DFT results

Crystal  Space group  System  Functional  Result  measured
dibarium titanate  I4/mmm  -  r2SCAN+rVV10  mean specific surface energy of the Wulff polyhedron 0.86 J m⁻²; fractional area of the dominant set of symmetry-equivalent faces on the Wulff polyhedron 45 %; equilibrium morphology flatness 1.63; elongation of the equilibrium crystal habit 1; Wulff shape sphericity Ψ 0.85; formation energy of a 5 nm nanoparticle -3.235 eV atom⁻¹  -
Hf$_{10}$Y$_9$N$_{20}$  P$\bar{1}$  -  r²SCAN  shear modulus 151 GPa; elastic modulus 364 GPa  -
Ac6WO12  R-3  (21-31) surface  r²SCAN  IP 5.09 eV  -
Ti$_3$ScC$_4$  R$\bar{3}$m  -  r²SCAN  net spin moment 0.00 Bohr magnetons per atom  -
NaHf3N4  P63/mmc  -  r²SCAN  net spin moment 0.00 Bohr magnetons per atom  -
Ir$_7$Rh$_3$Ni$_2$W$_4$  Pm  species: O2  r²SCAN  exothermicity of the O$_2$ uptake reaction 5.85 eV per molecule; O$_2$ mass uptake (step 1) 0.9 %  -
CaLiK$_3$Cl$_6$  R$\bar{3}$c  -  HSE06  theoretical direct band gap 6.79 eV  -
CoFeB$_8$  P2/m  -  r²SCAN  cell volume per atom 7.2 Å^3/atom  -
Bi$_4$TlK$_5$S$_{10}$  R$\bar{3}$m  -  r2SCAN+rVV10  shear modulus 23 GPa; elastic modulus 58 GPa  -
cupric chromate  Pnma  -  r2SCAN+U+rVV10  highest magnetic moment on any atom 0.69 μ_B; μ_0M_s 0.00 T; magnetic energy difference ΔE = E$_{other}$ − E$_{FM}$ (lowest-energy other order) -27 meV per magnetic atom  -
alpha-iron sesquioxide  -  -  HSE06  theoretical direct band gap 3.44 eV; D$_{calc}$ 5.28 g/cm3; decomposition energy ΔE$_d$ (compound minus competing phases) -114 meV per atom  smallest direct gap = 2.58 eV (corundum, photoelectrochemical spectral response), density = 5240 kg/m³, or 5.24 g/cm³ (trigonal, 293 K)
Ta$_2$CsO$_5$F  Pna2$_1$  -  r²SCAN  theoretical energy band gap 4.38 eV  -
LiCd2AlTe4  I-42m  -  HSE06  theoretical direct band gap 2.40 eV; D$_{calc}$ 4.90 g/cm3  -
OsAsP  Pmn2$_1$  -  an optimally tuned hybrid with spin-orbit coupling  theoretical energy band gap 0.98 eV  -
Ga$_4$Zn$_3$Ge$_6$N$_{14}$  P3  -  r²SCAN  formation energy -0.35 eV atom⁻¹  -
Ca4CdO5  C2/m  -  r²SCAN  D$_{calc}$ 4.31 g/cm3; decomposition energy ΔE$_d$ (compound minus competing phases) 1 meV per atom; cohesive energy 5.20 eV atom⁻¹  -